DFT results

Formula; Space group; Case; Theory; Remark; Result
amorphous 1:3:2 indium-gallium-zinc oxide; -; "Ga atom (neighbours O at 1.82, 1.92 and 1.96 Å; nearest metal Zn at 3.07 Å; 1.81 Å from the defect) with the most spin in its sphere at an O vacancy holding one H (charge 0; as H on metal; the missing O was bonded to 1 In, 1 Ga and 1 Zn; nearest metals Zn at 1.8 Å, Ga at 1.8 Å, In at 2.5 Å, Ga at 3.1 Å and Zn at 3.2 Å)"; r2SCAN; "a learned potential made the glass; this form is never the stable one in HSE06"; "net s spin on the atom (in its PAW sphere) 0.143 electrons; net p spin on the atom (in its PAW sphere) 0.113 electrons; net d spin on the atom (in its PAW sphere) 0.005 electrons"
bare W(110); -; "reaction HfI4 → HfI3* + I* at a full inhibitor layer of acetic acid (bound by AcOH → C2H3O2* + ½ H2; 7.4 per nm²), 1.48 nm² cell"; rev-vdW-DF2//r2SCAN+rVV10; "not checked against measurements; from a constrained structure, not a true saddle"; "transition-state energy (relative to the separated reactants) 3.90 eV; activation barrier (from the adsorbed state) 4.34 eV; shift of the transition-state energy by the inhibitor (inhibited less uninhibited surface, each at its best site) 8.60 eV"
AlSb; F4̄3m; shifted (110) antiphase boundary, after a lateral shift from the ideal structure; LDA on r2SCAN geometries; not checked against measurements; fault energy 517 mJ/m²
entrance-channel complex of the gas-phase Ru(C₆H₆) + HCl → RuH(C₆H₆)Cl oxidative addition; -; triplet electronic state; ωB97X-D3(BJ) (ωB97X-V for some structures); -; entropy at 298 K and 1 bar relative to the separated reactants -99.6 J/(mol K)
the reaction MoOCl4* + H* → MoOCl3* + HCl* on Si-terminated Mo5Si3(110); -; -; r2SCAN+rVV10//rev-vdW-DF2; the same calculation in rev-vdW-DF2 missed its lab check; activation barrier from the separately adsorbed reactants 2.22 eV
monoclinic (P21/c) HfO2 with Mg on 3.12% of the cation sites and compensating vacancies on 1.56% of the O sites; -; clamped to the polar phase's (111) plane at -2% biaxial strain, in its own lowest orientation, one quasi-random Hf31MgO63 cell; LDA; "not checked against measurements; the monoclinic phase is strongly distorted"; energy relative to the polar Pca21 film 19.6 meV per formula unit
amorphous In-Ga-Zn oxide (In:Ga:Zn = 3:2:1); -; In atom (bonded to 5 O at 2.00 to 2.58 Å), defect-free, quenched sample 1; r2SCAN with semicore states; "such values missed their lab check, which had only other elements; a learned potential made the glass"; quadrupole coupling C_Q of ¹¹⁵In -350 MHz
polar orthorhombic (Pca21) Hf0.5Zr0.5O2 with Ga on 6.25% of the cation sites and compensating vacancies on 1.56% of the O sites; -; (111) film at -1% biaxial strain, one quasi-random Hf15Zr15Ga2O63 cell, lowest unconstrained path found for polarization reversal in 32 formula units; LDA; not checked against measurements; switching barrier 24.5 meV per formula unit
the reaction SiCl3N(C(CH3)(NCH3))(CH3)* → Me-amd* + SiCl3* on Si-terminated CoSi2(111); -; Me-amd: N,N'-dimethylacetamidinate; optB88-vdW//rev-vdW-DF2; "the same calculation in rev-vdW-DF2 missed its lab check; a lower, chelated state may have been missed; only an estimate, as no saddle converged"; activation barrier from the adsorbed reactant 0.82 eV
hydrogenated amorphous silicon carbonitride (SiCN:H) with 21% H (modelled as Si46N32C26H28); -; reaction Si-H + NH3 → Si-NH2 + H2 of one molecule with one Si-H bond, at one 1.49 Å bond picked as typical, with the attacked Si bonded to 1 H, 1 N and 2 C, and the leaving H to 1 Si; PBE0-D3(BJ) on r2SCAN+rVV10 geometries; "barely checked against measurements; the glass is a bond-switching model; other bonds change too; this glass's gap and easiest reactions may be those of defects; probably about 0.2 eV too low, to judge by coupled cluster on molecules; the highest of 2 saddles; a higher saddle may lie on the way"; activation barrier (from the molecule's lowest state beside the bond) 1.59 eV
bare NiSi(010), in the setting Pnma, whose b is the shortest axis; -; reaction aniline → C6H6N* + H* (by C-H scission), 1.13 nm² cell; rev-vdW-DF2//r2SCAN+rVV10; "r2SCAN+rVV10 missed its lab check on barriers; the slab has a lower form"; "activation barrier (from the adsorbed state) 1.28 eV; transition-state energy (relative to the separated reactants) -0.64 eV"
pristine tantalum (110) substrate; -; reacted HCl (split into Cl (on Ta) and H (on Ta)), surface coverage 0.81 nm⁻²; r2SCAN on r2SCAN+rVV10 geometries; other products may be lower; work function with the adsorbate 4.74 eV
hydrogen interstitial (H_i) in a-In-Ga-Zn-O with In:Ga:Zn = 3:1:2; -; 168-atom model no. 5; DD-PBE0 + transition-state theory with r2SCAN prefactors; "a learned potential made the glass; the activation energy is too high, to judge by measurements; the highest saddle's energy is only estimated"; "log10 of the defect's diffusivity in cm²/s (charge +1, at 100 °C) -16.9; log10 of the defect's diffusivity in cm²/s (charge +1, at 200 °C) -13.6; log10 of the defect's diffusivity in cm²/s (charge +1, at 300 °C) -11.5; log10 of the defect's diffusivity in cm²/s (charge +1, at 400 °C) -10.0"
amorphous In-Ga-Zn oxide (In:Ga:Zn = 2:3:1); -; "In atom (bonded to 6 O; 3.66 Å from the defect) at an O vacancy holding one H (charge +1; as H on metal; the missing O was bonded to 1 In and 2 Ga; nearest metals Ga at 1.7 Å, In at 2.0 Å, Ga at 2.8 Å, Ga at 2.9 Å and Ga at 3.3 Å)"; r2SCAN; "not checked against measurements; a learned potential made the glass; without the cell's charged background, about 0.2 eV higher per unit of positive charge; with the core hole its sign may differ"; "initial-state In 1s binding-energy shift (relative to its element's mean in the defect-free film) -0.09 eV; initial-state In 1s binding-energy shift (relative to the same atom without the defect) -0.05 eV"
gaseous Al(NMe2)2; -; name: bis(dimethylamido)aluminium; ωB97M-V//ωB97X-D3(BJ); -; root-mean-square radius of the orbital emptied by vertical ionization 1.8 Å
substrate-free film with 6 layers of cations cut parallel to (001) from a theta-phase Al₂O₃ crystal (C2/m); -; pristine surface, indexed using lattice parameters 11.8, 2.9 and 5.6 Å; r2SCAN+rVV10; "not checked against measurements; it may have no barrier to the lower form; only metastable"; "spacing between cation layers 1 and 2 (counted from the surface, mean of both faces) 2.798 Å; spacing between cation layers 2 and 3 (counted from the surface, mean of both faces) 2.831 Å; spacing between cation layers 3 and 4 (counted from the surface, mean of both faces) 2.620 Å"
MoOCl₄/H₂ thermal ALD process for Mo on Mo(321); -; doses: 10 Pa for 2 s then 100 Pa for 10 s, with 5 s purges; a mean-field microkinetic model on rev-vdW-DF2 (worse than guessing on published processes); "this model missed its lab check; every site acts as a step edge in the model; saturation is unsure, as dense layers rebuild the surface; no growth of Mo, with solid MoO2 favoured; that may be false, as this functional puts deposition too far uphill"; "net Mo growth per cycle (200 °C) 0.00 atoms/nm²; net Mo growth per cycle (300 °C) 0.00 atoms/nm²; net Mo growth per cycle (400 °C) 0.00 atoms/nm²"
GaAs; F4̄3m; [100] tensile test at a constant confining pressure of 8 GPa, other stresses relaxed, stress and strain measured from the hydrostatically compressed state; r2SCAN; "past the first instability in r2SCAN; on a coarse k-mesh that may miss the band edges"; band gap (at r2SCAN's highest stress) 0.00 eV
ligand exchange [TaO(OH)₃(H₂O)₂] + C₃H₇NO₃ → [Ta(C₃H₆NO₃)(OH)₄] + 2 H₂O in water; -; ligand, in any protonation state: L-serinate; ωB97M-V/C-PCM//B3LYP-D4 with no outer waters; not checked against measurements, and ωB97M-V/SMD's mean absolute error on binding constants is 8.1 log units; log10 of the equilibrium constant at 25 °C 12.7
InGaZnO₄; P2/m; zinc vacancy paired with a hafnium atom occupying an indium lattice site (V_Zn–Hf_In), Ga and Zn ordered in rows, charge 0, spin 1/2, on the In site with 6 O at a mean 2.19 Å, about C1 symmetry, nucleus: O with 2 Ga at 1.86 to 2.18 Å and 2 Zn at 2.01 to 2.02 Å, 2.53 Å from the atom with the most spin; r2SCAN on HSE06 geometries; this charge is never the stable one; "quadrupole coupling eQVzz/h of ¹⁷O -2.73 MHz; net spin on the atom (in its Voronoi cell) 0.096 electrons"
gas-phase reaction TiCp(OMe)3 + HF → TiCpF(OMe)2 + MeOH; -; -; transition-state theory on PBE0-D3(BJ); "not checked against measurements; the reactants first form a complex; the barrier from the reactants' complex may be much higher"; "log10 of the rate per molecule in s⁻¹ under 100 Pa of the co-reactant (200 °C) 3.0; log10 of the rate per molecule in s⁻¹ under 100 Pa of the co-reactant (300 °C) 2.8; log10 of the rate per molecule in s⁻¹ under 100 Pa of the co-reactant (400 °C) 2.7"
gaseous VO2Br⁺; -; doublet, cation of: bromodioxovanadium; ωB97X-D3(BJ); -; "harmonic wavenumber (mode 1 of 6 in ascending order) 64 cm-1; harmonic wavenumber (mode 2 of 6 in ascending order) 128 cm-1; harmonic wavenumber (mode 3 of 6 in ascending order) 250 cm-1; harmonic wavenumber (mode 4 of 6 in ascending order) 442 cm-1; harmonic wavenumber (mode 5 of 6 in ascending order) 1122 cm-1; harmonic wavenumber (mode 6 of 6 in ascending order) 1182 cm-1"
monolayer penta-PdS₂ (free-standing) containing Pd_S; -; -; HSE06; -; "most stable charge with Fermi level in mid gap 0.00 e; only stable charge 0.00 e"
cubic Y2O3; Ia-3; Al on Y's site, charge 0, on the Y site with 6 O at 2.25 to 2.33 Å, atom: O with 3 Y at 2.15 to 2.18 Å, 2.8 Å from the defect; HSE06 ΔSCF on r2SCAN geometries; such values missed their lab check; core-level O 1s binding-energy shift (relative to the perfect crystal) -0.54 eV
TiN (100), bare; -; "reaction Mo(PhEt)2 → C16H19Mo* + H* (by C-H scission, on the surface's metal atoms; Mo(PhEt)2 = bis(ethylbenzene)molybdenum) at a full inhibitor layer of trimethoxy(propyl)silane (bound by Si(nPr)(OMe)3 → SiC5H13O2* + CH3O*; 1.7 per nm²), cell footprint 1.78 nm²"; r2SCAN+rVV10; "not checked against measurements; an unconfirmed saddle"; "transition-state energy (relative to the separated reactants) 1.57 eV; activation barrier (from the adsorbed state) 2.20 eV; shift of the transition-state energy by the inhibitor (inhibited less uninhibited surface, each at its best site) 1.64 eV"
aqueous Si(OH)3-OSiH3; -; before any attack on the bond shown by the dash; B3LYP-D4/C-PCM; -; Si-O distance (bond to the leaving group) 1.618 Å
gas-phase dissociative ionization e⁻ + Hf(OMe)4(CO) → Hf(OMe)3(CO)⁺ + OCH3 + 2 e⁻; -; -; ωB97M-V//ωB97X-D3(BJ); not checked against measurements; thermochemical threshold energy at 0 K 10.02 eV
2H-WS2 (P63/mmc) with N on 1.56% of the S sites (5.7×10²⁰ cm⁻³); -; bulk layered crystal, periodic array of neutral dopants, at the undoped r2SCAN+rVV10 lattice, no spin-orbit coupling; TASK on r2SCAN+rVV10 geometries; the same calculation in HSE06 missed its lab check; "optical effective mass along c (undoped host with as many holes in rigid bands) 0.914 m_e; optical effective mass perpendicular to c (undoped host with as many holes in rigid bands) 0.675 m_e"
TiSi₂; Cmcm; stoichiometric compound; PBEsol + transition-state theory with r2SCAN vibrations; "the same calculation in r2SCAN missed its lab check on diffusion in compounds; leaves out a mechanism that could be faster; a lower path may exist"; "Arrhenius activation energy at 300 °C of the net-transport (not tracer) diffusivity of whole formula units (along b) 5.27 eV; log10 of the net-transport (not tracer) diffusivity of whole formula units in cm²/s at 100 °C (along b) -68.7; log10 of the net-transport (not tracer) diffusivity of whole formula units in cm²/s at 300 °C (along b) -43.8; log10 of the net-transport (not tracer) diffusivity of whole formula units in cm²/s at 400 °C (along b) -36.9"
gas-phase reaction In(iPr-amd) + H2O → In(OH) + HiPr-amd; -; iPr-amd: N,N'-diisopropylacetamidinato; CCSD(T)//PBE0-D3(BJ); "not checked against measurements; the saddle lies below the separated products; the reactants first form a complex; the barrier from the reactants' complex may be much higher"; activation enthalpy at 298 K (one step, from separated reactants) -17.2 kJ/mol
gaseous Mo(O)Me⁻; -; triplet, anion of: methyloxomolybdenum; PBE0-D3(BJ)//ωB97X-D3(BJ); "the singlet is spin-contaminated, so the true gap is probably about twice this; a ground state's spin is unsure"; electronic energy of the singlet relative to the triplet 0.25 eV
dehydrated surface of amorphous SiO₂ bearing strained, exposed Si centers and 1.4 free OH groups per square nanometer; -; "reaction PH2(tBu) → PH2* + tBu* (opening one of the surface's Si-O bonds; PH2(tBu) = (tert-butyl)phosphine), 1.45 nm² surface unit cell, gas-phase pressure of 10 Pa"; transition-state theory on optB88-vdW//r2SCAN+rVV10; "r2SCAN+rVV10 missed its lab check on sticking probabilities; one patch of a glass that a learned potential made; the slab has a lower form; with estimated vibrations"; log10 of the rate constant of the reaction from the adsorbed state in s⁻¹ (250 °C) -5.4